Simulation summary

Calculations on the neutral C interstitial (C_i) in Mg4YCu2 in R-3m (pure-element reservoirs, 28-atom supercell) with optB88-vdW (remark: doubtful: it includes the strain energy of another functional's geometry) yield a formation energy E_f of 0.89 eV. With DFT (r2SCAN), we obtain for a neutral Sb vacancy (VSb) (site 2 of 4) in InGa6Sb7 in P1 (pure-element reservoirs, 28-atom supercell) (remark: doubtful) a formation energy E_f of 3.25 eV.